Calculated properties

Within r2SCAN+rVV10, the band of the antisymmetric Ge-Si stretch of SiH2 bonded to two Ge (one mode per cell) at the reacting site before the step SiH2* → Si* + H2(g) (bridging the two atoms of one dimer (Ge and Ge)) on 1 ML Ge/Si(001)-2×1, otherwise H-covered (2.4 nm² cell) is found to have a bond length averaged over the stretching bonds of 2.337 Å and a Cartesian interatomic force constant along the bond of 9.4 eV/Å².